First-principles data

(Mg, Ta)-codoped w-AlN with Mg on 16.7% and Ta on 8.33% of cation sites, (0001)-oriented film at 0% biaxial strain, single Al36Mg8Ta4N48 special quasirandom structure; PBEsol (remark: the same calculation in r2SCAN+rVV10 missed its lab check); high-frequency dielectric constant perpendicular to the c axis: 4.98; ε∞ parallel to c: 5.29